First-principles data

Measurements on SiO2 (amorphous, fused silica) find a band gap of 9.0 eV (298 K). beta-quartz silicon(IV) oxide was studied in DFT (r2SCAN), where its calculated band gap equals 6.21 eV.
Within PBE+D3(BJ), the Heusler LuCu₂In (110) surface (Fm3̄m, no. 225) (4.6 Å thick film) (remark: doubtful: it includes the strain energy of another functional's geometry) is found to have a surface energy per unit area of 1.67 J m-2.
Te substituting for As (next to 4 In) in In2GaAs2Sb (P3m1) (1 in 8) was studied in DFT-PBE, where its ΔE_sub equals 0.09 eV.
A neutral Sn-on-Si antisite defect (next to 4 Sn) in SnGeSi (P3m1, no. 156) (24 atoms per supercell) was studied in TPSS, where its electronic DOS in a window of about ±0.4 eV centered on the Fermi energy equals 0.060 states/eV per atom.
Within vdW-DF, a neutral vacancy on the O sublattice (next to 4 Mg and 2 Zn) in Mg₄ZnO₅ (C2/m, no. 12) (30-atom supercell, elemental reference states) (remark: doubtful: it includes the strain energy of another functional's geometry) is found to have a formation enthalpy of 5.91 eV.
Sr₄AlTaO₈ (C2/m, no. 12) was studied in DFT (r2SCAN), where its formation energy per atom equals -3.25 eV per atom.
Within DFT-PBE, Pt₂Si₃ (P6₃/mmc, no. 194) is found to have an atomic volume of 16.2 Å³ per atom.
Within TPSS, the (100) surface of GeSiO4 (Cmmm) (9.2 Å film) is found to have an ionization energy of 7.84 eV.